DFT results

We ran PBEsol on HSE06 geometries on the magnesium-aluminum pair (Mg$_\text{Si}$–Al$_\text{Si}$) in beta-silicon nitride (charge 0, spin 1/2, about C1 symmetry, nucleus: Mg with 4 N at 1.91 to 2.05 Å, part of the defect, 2.05 Å from the atom with the most spin) and found that its magnesium-25 quadrupole coupling constant eQV_zz/h is -15.2 MHz and its ∫(ρ↑ − ρ↓) dV over the atom's Voronoi cell is -0.002 electrons.